Computed values

| Formula | Symmetry | System | Theory | Remark | Result |
|---|---|---|---|---|---|
| monoclinic hafnium dioxide | P2_1/c | Ag_Hf, N↑ − N↓ equivalent to 1 μB at q = 0 and 0 μB at q = -1 | HSE06 | one charge is never the lowest (negative U); from an extrapolated curve; such values missed their lab check | ΔE_rel at q = 0, initial geometry q = -1 1.23 eV; electron–phonon coupling strength (Huang–Rhys factor) in charge state 0, from the geometry of charge state -1 38 |
| beta-Si3N4 | P63/m | Os on Si's site, net spin 1 μB at charge -5 and 0 μB at charge -6 | DD-r²SCAN | an unsure charge correction; such values missed their lab check | ΔE_rel at q = -5, initial geometry q = -6 0.67 eV; electron–phonon coupling strength (Huang–Rhys factor) in charge state -5, from the geometry of charge state -6 11; effective phonon frequency ħΩ for charge state -5 in the -5/-6 configuration coordinate diagram 51 meV; ΔE_rel at q = -6, initial geometry q = -5 0.66 eV; electron–phonon coupling strength (Huang–Rhys factor) in charge state -6, from the geometry of charge state -5 10; effective phonon frequency ħΩ for charge state -6 in the -5/-6 configuration coordinate diagram 52 meV |